DFT results

- AlMe2Cl adsorbed on amorphous Al2O3 with 7.2 OH per nm², coverage 0.90 per nm², intact: HSE06-D3//r²SCAN+rVV10 (remark: not checked against measurements; one small patch, and a learned potential made the glass; the surface is metastable, as it has a lower form; a bond of the surface opens) adsorption energy (against half a free [AlMe2Cl]2 molecule) -1.62 eV
- AlMe3 adsorbed on a free monolayer of MoS2, with one top S in 16 missing, coverage 0.72 per nm², intact: rev-vdW-DF2//r²SCAN+rVV10 (remark: not checked against measurements) adsorption energy (against half a free Al2Me6 molecule) -0.16 eV
- AlCl₃ adsorbed on amorphous SiO₂ with 4.1 F per nm², coverage 0.69 per nm², intact: r²SCAN+rVV10 (remark: not checked against measurements; one small patch, and a learned potential made the glass; the surface is metastable, as it has a lower form) adsorption energy (against half a free Al2Cl6 molecule) -0.18 eV
- AlCl₃ on Si(111) terminated by one F atom per surface Si atom, coverage 0.87 per nm², intact: rev-vdW-DF2//r²SCAN+rVV10 (remark: not checked against measurements; an idealized termination) adsorption energy (against half a free Al2Cl6 molecule) 0.17 eV
- individual HF molecule on an unsupported graphene monolayer containing a single-ring six-vacancy cluster with 6 O_C substitutions on its rim: HSE06-D3(BJ) on r²SCAN+rVV10 geometries (remark: r2SCAN+rVV10 missed its lab check on the few such cases measured) adsorption energy (in its physisorption well, negative if bound) -0.248 eV
- atomic Si on the stepped Ir(211) surface, 1.4 Si atoms/nm², most stable site: r²SCAN+rVV10 on rescaled rev-vdW-DF2 geometries (remark: the same calculation in rev-vdW-DF2 missed its lab check on pure metals) adsorption energy (Si taken from solid Si, negative if exothermic) -2.39 eV
- H-covered GaN(0001), reaction AlCH3(g) → AlCH3* (adsorption of a growth species), H on three top atoms in four, 1.05 nm² cell: rev-vdW-DF2//r²SCAN+rVV10 (remark: not checked against measurements) adsorption energy (negative if bound) -2.63 eV
- single N₂ molecule on a free-standing h-BN monolayer with a pore formed by removing one six-membered ring and passivating each of the 6 edge atoms with one H: RPBE-D3(0) on r²SCAN+rVV10 geometries (remark: r2SCAN+rVV10 missed its lab check on the few such cases measured) adsorption energy (in its physisorption well, negative if bound) -0.111 eV
- Al(CH3)2Cl/Ta(110) (clean surface), coverage 0.81 per nm², intact: rev-vdW-DF2 (remark: the same calculation in r2SCAN+rVV10 missed its lab check; at best metastable, as a reacted form is lower in r2SCAN+rVV10) adsorption energy (against half a free [AlMe2Cl]2 molecule) -1.36 eV
- He/h-BN (one atom on a pristine free-standing monolayer): RPBE-D3(0) on r²SCAN+rVV10 geometries (remark: r2SCAN+rVV10 missed its lab check on the few such cases measured) adsorption energy (in its physisorption well, negative if bound) -0.026 eV
- DMAC (AlMe2Cl) on bare RuAl(110), coverage 1.00 per nm², intact: r²SCAN+rVV10 (remark: this method missed its lab check; at best metastable, as a reacted form is lower in r2SCAN+rVV10) adsorption energy (against half a free [AlMe2Cl]2 molecule) -1.50 eV